Calculated properties

Q: What does r2SCAN+rVV10//rev-vdW-DF2 give for the SiH2Cl–Cl bond-breaking step SiH2Cl2* → SiH2Cl* + Cl* on Si-terminated TaSi2(10-12) with 3.9 N(CH3)2 nm⁻² preadsorbed (1.53 nm² cell) (remark: the same calculation in rev-vdW-DF2 missed its lab check on clean surfaces' barriers; the layer rearranges into a higher form than its reference, and a lower one may exist; it binds differently on the clean surface; further bonds break past the saddle)?
A: The TS energy shift, covered minus clean surface, gas-referenced is 1.25 eV.

Task: estimate the rev-vdW-DF2 result for an ordered monolayer of the alcohol C18H38O (R-OH → RO* + ½ H2, R = octadecyl) on (0001) face of bare cobalt (3.81 molecules per nm², 1 per cell) (remark: not checked against measurements; uncertain by about 0.2 μB).
Answer: Δμ_spin of the ferromagnetic slab (coated − uncoated) 0.1 μB per molecule

Task: estimate the optB86b-vdW on r2SCAN geometries result for vacancy-mediated vanadium diffusion in tetragonal TiAl3 (titanium trialuminide) (I4/mmm) (starting from V on Al's site and a vacancy of Al, whose lowest pair has V moved to Ti's site) (remark: not checked against measurements; a lower, disordered structure isn't counted; the host rearranges differently round the pair and the lone vacancy).
Answer: binding energy of the solute–vacancy pair (positive values mean binding) 0.25 eV

Q: What does DFT (r2SCAN) give for a Zn atom (neighbours O at 1.92, 1.94, 1.95 and 1.98 Å; nearest metal Zn at 2.90 Å; 4.97 Å from the defect) at an O vacancy holding one H (charge 0; as H on metal; the missing O was bonded to 1 Ga and 2 Zn; nearest metals Zn at 1.6 Å, Ga at 1.9 Å, Zn at 1.9 Å, Zn at 3.1 Å and Zn at 3.5 Å) in amorphous Ga-Zn-O with Ga:Zn = 1:5 (remark: not checked against measurements; a learned potential made the glass; it may ionize in a larger cell; the isotropic part lacks core polarization; this form is never the stable one in HSE06)?
A: The isotropic ⁶⁷Zn hyperfine coupling constant is 15.8 MHz, the smallest-magnitude principal component of the zinc-67 hyperfine interaction is 14.3 MHz, the ⁶⁷Zn hyperfine coupling Ayy (intermediate-magnitude principal value) is 15.2 MHz and the principal ⁶⁷Zn hyperfine coupling constant of largest magnitude is 18.0 MHz.

Q: What does DFT (r2SCAN) give for tetragonal TaAl3 (tantalum trialuminide) (I4/mmm) (D022 structure, in shear on (110) along [1-10], other stresses relaxed)?
A: The lowest phonon frequency at 10.5% shear strain (small-supercell wavevectors, translational modes excluded, negative if imaginary) is 2.66 THz and the lowest phonon frequency at 14% shear strain (small-supercell wavevectors, translational modes excluded, negative if imaginary) is 1.92 THz.

Task: estimate the rev-vdW-DF2 result for an Al-terminated D023-ZrAl3(110) slab with adsorbed atomic Cl (1.47 nm² cell).
Answer: Φ(θ = 5.4 nm⁻²) 4.74 eV, layer-averaged Bader charge of the adsorbates at a surface density of 5.4 nm⁻² -0.86 e, Φ(θ = 6.8 nm⁻²) 5.14 eV, layer-averaged Bader charge of the adsorbates at a surface density of 6.8 nm⁻² -0.84 e, Φ(θ = 8.2 nm⁻²) 5.13 eV and layer-averaged Bader charge of the adsorbates at a surface density of 8.2 nm⁻² -0.83 e

Q: What does ωB97M-V//ωB97X-D3(BJ) give for the gas-phase oxidative addition Ru(CO)4 + HBr → RuHBr(CO)4 (remark: this method missed its lab check on transition metals' reaction enthalpies)?
A: The enthalpy change from reactants to products at 298 K is -173.6 kJ mol⁻¹, the reaction free energy ΔG at 100 °C and 1 bar is -117.0 kJ mol⁻¹, the reaction free energy ΔG at 200 °C and 1 bar is -101.6 kJ mol⁻¹, the reaction free energy ΔG at 300 °C and 1 bar is -86.1 kJ mol⁻¹ and the reaction free energy ΔG at 400 °C and 1 bar is -70.8 kJ mol⁻¹.

Q: What does rev-vdW-DF2 give for the band of the bend of OH bonded to Ti (mixed with the Ti-O stretch of OH bonded to Ti; the 4th highest in wavenumber of 4 such; one mode per cell) on anatase TiO2(001) with a terminal OH density of 4.7 nm⁻² (1.3 nm² cell) (remark: not checked against measurements; the real surface's full reconstruction is left out; less sure, as it couples to atoms that were held)?
A: The IR intensity per cell with the field normal to the surface is 0.6 km/mol.

Q: What does DD-RSH-CAM give for the Au_i defect in cubic ZnTe (zinc telluride) (F-43m)?
A: The nearest-neighbor Au-Zn distance (charge state +1) is 2.61 Å, the nearest-neighbor Au-Zn distance (charge state 0) is 2.67 Å and the nearest-neighbor Au-Zn distance (charge state -1) is 2.56 Å.

Q: What does DFT (LDA) give for Ruddlesden-Popper-type Ca5Ti4O13 (stress-free, space group Cmc21, the ideal Ruddlesden-Popper cell's axes a ≤ b) (remark: not checked against measurements)?
A: The mean Ti polar displacement along the a axis is 0.020 Å, the polar displacement parallel to b averaged over titanium sites is 0.020 Å and the mean Ti polar displacement along the c axis is 0.000 Å.

Task: estimate the ωB97M-V/SMD//B3LYP-D4 with no outer waters result for [AsO(C2H4NO2)2(OH)2]⁻ in aqueous solution (trigonal bipyramidal, singlet, ligand bound by 2 amine N; ligand, in any protonation state: glycinate).
Answer: E_HOMO -10.004 eV, LUMO energy (may be a diffuse state) 0.735 eV, implicit solvation energy -337.8 kJ mol⁻¹ and dipole moment μ about the centre of mass 6.62 D

Q: What does r2SCAN+rVV10 give for the Hf_Bi defect in paraguanajuatite (bismuth selenide)?
A: The net atomic charge of Hf from Bader analysis, defect charge state +1 is 2.09 e.